1. Ag4TeS4 in I4/m: r2SCAN reflectance (450 nm) 27 %, reflectance (550 nm) 24 %, reflectance (633 nm) 25 %, reflectance (650 nm) 27 %